DFT results

1. gaseous SiCl3(OiPr), name: trichloro(isopropoxy)silane: ωB97X-D3(BJ) max. bond angle Cl-Si-O 111 deg